At the r²SCAN on r²SCAN+rVV10 geometries level, a surface Si atom (bonded to 2 Si, and to O of the adsorbate; 0.5 Å below the adsorbate-free surface's top heavy atom) beside reacted N2O (split into N2 (with no bond to the surface) and O (on Si)) on bare Si(100) slab with p(2×2) dimer buckling (0.85 nm⁻² coverage) (remark: other products may be lower; less sure, as electrons probably drifted into a level that the hole pulls down) shows a q_Bader(Si) with the core hole (hole charge included) of 0.10 e. At the r²SCAN level, a vacancy of Si next to interstitial H in α-quartz SiO2 [P3221] (charge -1) shows a Bader charge of one Si atom 3.1 Å from the defect center of 3.21 e, a Bader charge of one O atom 3.3 Å from the defect center of -1.61 e, an O Bader charge (mean of 3 atoms, 3.4 Å from defect centre) of -1.61 e, an O Bader charge (mean of 2 atoms, 3.6 Å from defect centre) of -1.62 e, an O Bader charge (mean of 2 atoms, 3.7 Å from defect centre) of -1.62 e and a Bader charge of one O atom 3.8 Å from the defect center of -1.62 e. According to r²SCAN on r²SCAN+rVV10 geometries, a surface Si atom (bonded to 3 Co and 2 Si, and to O of the adsorbate; level with the adsorbate-free surface's top heavy atom) beside reacted EtCOOH (split into C3H5O (on Co and Si) and OH (on Si)) on clean CoSi2(111) surface with Si–Co–Si trilayer termination (0.91 nm⁻² coverage) (remark: other products may be lower) has a ground-state q_Bader(Si) of 1.27 e and a q_Bader(Si) with the core hole (hole charge included) of 0.46 e. According to r²SCAN on r²SCAN+rVV10 geometries, a Si atom (in Cl2H2NSi; bonded to N and 2 Cl, and to N of the surface) of the adsorbed product of the step N-SiCl3* + NH3 → N-SiCl2(NH2)* + HCl (earlier: SiCl4 binds at N-H and loses Cl as HCl) on (0001) surface of β-Si3N4 with NH2 and NH coverages of 6.0 and 6.0 nm⁻² (0.67 nm⁻² coverage) (remark: the product may have lower forms) has a ground-state q_Bader(Si) of 3.00 e, a q_Bader(Si) with the core hole (hole charge included) of 2.74 e and a screening electrons gained by the adsorbate with the core hole (Bader count, which overstates charge transfer) of 0.35. At the r²SCAN on r²SCAN+rVV10 geometries level, a Si atom (in H3NSi3; bonded to H and N, and to 3 Rh of the surface; one of 3 alike) of reacted trisilylamine (split into H3NSi3 (on Rh) and 6 × H (on Rh)) on pristine rhodium (111) substrate (1.01 nm⁻² coverage) (remark: other products may be lower) shows a ground-state q_Bader(Si) of 2.08 e, a q_Bader(Si) with the core hole (hole charge included) of 1.06 e and a screening electrons gained by the adsorbate with the core hole (Bader count, which overstates charge transfer) of 1.65. According to r²SCAN on r²SCAN+rVV10 geometries, a surface Si atom (bonded to 2 Si and Ge, and to O of the adsorbate; 1.3 Å below the adsorbate-free surface's top heavy atom) beside reacted RuO4 (split into O3Ru (on Ge and Si) and O (on Si)) on Si0.5Ge0.5(100)-2×1 with 1 ML of H (one on every dimer atom) (0.82 nm⁻² coverage) (remark: one random arrangement of the alloy; other products may be lower) has a ground-state q_Bader(Si) of 1.01 e and a q_Bader(Si) with the core hole (hole charge included) of -0.02 e. At the r²SCAN on r²SCAN+rVV10 geometries level, a Si atom (in SiH2; bonded to 2 H, and to 2 Si of the surface) of reacted SiH2I2 (split into SiH2 (on Ni and Si), I (on Ni) and I (on Si)) on pristine (010) facet of Pnma NiSi (smallest lattice constant b) (0.89 nm⁻² coverage) (remark: the thin slab distorts; the surface is metastable, as it has a lower form; other products may be lower) shows a ground-state q_Bader(Si) of 1.17 e, a q_Bader(Si) with the core hole (hole charge included) of 0.00 e and a screening electrons gained by the adsorbate with the core hole (Bader count, which overstates charge transfer) of 1.51. According to r²SCAN, silicon interstitial in amorphous Ru70Ta30 (optimized from starting points in the largest free-volume pockets, avg. over sites) (remark: a learned potential made the glass) has a Bader charge of Si at its equilibrium site of 0.37 e, a QTAIM atomic volume of Si at the equilibrium position of 11.0 Å^3, an on-site magnetic moment of silicon in its relaxed configuration of 0.0 μB and a nearest-neighbor distance of Si in the relaxed structure of 2.36 Å. According to r²SCAN, a vacancy–H defect pair (Vac_Si–H_i) in sinoite (Si2N2O) (q = -3) has a Bader charge of one Si atom 3.1 Å from the defect center of 3.10 e, a Si Bader charge (mean of 2 atoms, 3.2 Å from defect centre) of 3.10 e, a Bader charge of one N atom 3.3 Å from the defect center of -2.31 e, a Bader charge of one Si atom 3.3 Å from the defect center of 3.11 e, a Bader charge of one O atom 3.3 Å from the defect center of -1.64 e and a Bader charge of one N atom 3.4 Å from the defect center of -2.31 e. According to r²SCAN, C on Si's site next to interstitial H in 4H-SiC [P63mc] (4H polytype, charge +1, on the Si site with 4 C at 1.88 to 1.89 Å) has a Si Bader charge (mean of 3 atoms, 3.3 Å from defect centre) of 2.72 e. According to r²SCAN, Si on Ru's site at the coherent twin boundary on (10-11) in Ru [P63/mmc] has a Si Bader charge, tighter site in the fault plane of 0.40 e, a first-neighbour distance of Si at the tighter site in the fault plane of 2.499 Å, a QTAIM charge of Si at a site remote from the fault of 0.34 e, a shortest interatomic distance to Si at a site far from the fault of 2.644 Å and a relaxation volume at a bulk-like site far from the fault plane of -0.9 Å^3. According to r²SCAN on r²SCAN+rVV10 geometries, a Si atom (bonded to 4 C) of intact adsorbed SiMe4 on Ir(111), with a quarter layer of O in fcc hollows (2×2) (coverage 0.98 per nm²) has a ground-state q_Bader(Si) of 2.78 e, a q_Bader(Si) with the core hole (hole charge included) of 1.80 e and a screening electrons gained by the adsorbate with the core hole (Bader count, which overstates charge transfer) of 0.30. At the r²SCAN on r²SCAN+rVV10 geometries level, a Si atom (bonded to H and 3 Cl) of intact adsorbed SiHCl3 on bare C54-TiSi2(001) (coverage 0.64 per nm²) (remark: the thin slab distorts; the surface is metastable, as it has a lower form; at best metastable, as a reacted form is lower) shows a ground-state q_Bader(Si) of 2.77 e, a q_Bader(Si) with the core hole (hole charge included) of 1.69 e and a screening electrons gained by the adsorbate with the core hole (Bader count, which overstates charge transfer) of 1.01. According to r²SCAN on r²SCAN+rVV10 geometries, a Si atom (bonded to 2 N and 2 C) of intact adsorbed SiMe2(NMe2)2 on bare W(110) (coverage 0.88 per nm²) (remark: at best metastable, as a reacted form is lower; the hole is probably overscreened in this small cell) has a q_Bader(Si) with the core hole (hole charge included) of 2.23 e and a screening electrons gained by the adsorbate with the core hole (Bader count, which overstates charge transfer) of 0.52. At the r²SCAN on r²SCAN+rVV10 geometries level, a Si atom (in F3Si; bonded to 3 F, and to O and F of the surface) of reacted SiF4 (split into F3Si (on Al, F and O) and F (on Al)) on amorphous Al2O3 with 7.2 F per nm² (coverage 0.90 per nm²) (remark: one small patch, and a learned potential made the glass; the surface is metastable, as it has a lower form; other products may be lower) shows a ground-state q_Bader(Si) of 3.26 e, a q_Bader(Si) with the core hole (hole charge included) of 3.51 e and a screening electrons gained by the adsorbate with the core hole (Bader count, which overstates charge transfer) of 0.37. At the r²SCAN on r²SCAN+rVV10 geometries level, a Si atom (in Cl5Si2; bonded to 3 Cl and Si) of the adsorbed product of the step O-H* + Si2Cl6 → O-Si(SiCl3)Cl2* + HCl (SiCl3 = trichlorosilyl) on amorphous InGaZnO4 with 6.9 OH groups/nm² (0.86 nm⁻² coverage) (remark: one small patch, and a learned potential made the glass; the surface is metastable, as it has a lower form; the product may have lower forms) shows a ground-state q_Bader(Si) of 2.10 e, a q_Bader(Si) with the core hole (hole charge included) of 1.37 e and a screening electrons gained by the adsorbate with the core hole (Bader count, which overstates charge transfer) of 0.13.